Compound & Symmetry & System & Method & Cleavage energy [J/m^2] \\
\hline
ordered AlTe$_{0.25}$Se$_{0.375}$S$_{0.375}$ & Cm & freestanding sheet, 2-layer stack & r²SCAN+D3(BJ) & 0.24 \\
CdI2-type GeI$_2$ & P-3m1 & freestanding sheet, 3-layer stack & r²SCAN+rVV10 & 0.22 \\